formula  symmetry  functional  Debye temperature derived from elastic moduli [K]
MgCo₂O₄  Pmmn, no. 59  DFT-PBE  459.6